When AlH3(N(CH3)3) adsorbed on Al/Sc-terminated Al3Sc(111) precovered with 2.5 (MeCp) per nm² (surface cell area 2.03 nm²) is calculated with RPBE//rev-vdW-DF2 (remark: the same calculation in rev-vdW-DF2 missed its lab check on clean surfaces; the surface itself rearranges; the layer rearranges into a higher form than its reference, and a lower one may exist; it may split as it lands; may include a further rebuilding of the surface), the adsorption energy (negative if bound) is 0.52 eV.
We ran ωB97M-V/SMD//B3LYP-D4 on the aqueous cleavage of the Si-O bond of Si(OSiH3)2(O⁻)-OSiH3 (a cluster model of SiO2 in an alkali) by HF (3 further explicit waters, etchant at 1 mol/L, associative path) (remark: this method missed its lab check) and found that its Gibbs energy of the reactant complex relative to the separated reactants (25 °C) is -31.7 kJ/mol, its Gibbs energy of the first transition state relative to the separated reactants (Si-F forms, 25 °C) is -13.5 kJ/mol, its Gibbs energy of the intermediate relative to the separated reactants (adduct, 25 °C) is -29.5 kJ/mol, its Gibbs energy of the second transition state relative to the separated reactants (Si-O breaks, 25 °C) is 18.5 kJ/mol and its Gibbs energy of the product complex relative to the separated reactants (25 °C) is -22.0 kJ/mol.
When the aqueous cleavage of the Si-Ge bond of SiH2(GeH3)-GeH3 (a cluster model of SiGe) by F⁻ (4 further explicit waters, etchant at 1 mol/L, associative path) is calculated with PBE0-D3(BJ)/SMD//B3LYP-D4 (remark: this method missed its lab check), the Gibbs energy of the reactant complex relative to the separated reactants (25 °C) is 25.5 kJ/mol, the Gibbs energy of the first transition state relative to the separated reactants (Si-F forms, 25 °C) is 56.7 kJ/mol, the Gibbs energy of the first intermediate relative to the separated reactants (adduct, 25 °C) is 46.3 kJ/mol, the Gibbs energy of the second intermediate relative to the separated reactants (with the bond broken and a new group on the center, 25 °C) is 70.8 kJ/mol, the Gibbs energy of the third intermediate relative to the separated reactants (with the bond broken and a new group on the center, 25 °C) is 78.1 kJ/mol and the Gibbs energy of the fourth transition state relative to the separated reactants (H transfer, 25 °C) is 84.8 kJ/mol.
When a C atom (in C3H9Si; bonded to 3 H and Si; one of 2 alike) of the adsorbed product of the step SiMe3(NMe2) → SiMe3* + NMe2* on clean h-La2O3(0001) surface (adsorbed at an areal density of 0.83/nm²) is calculated with r²SCAN ΔSCF on r²SCAN+rVV10 geometries (remark: not checked against measurements; the product may have lower forms), the initial-state part of the C 1s shift (relative to C bonded to 3 H and Si in gaseous SiMe3(NMe2)) is 0.28 eV.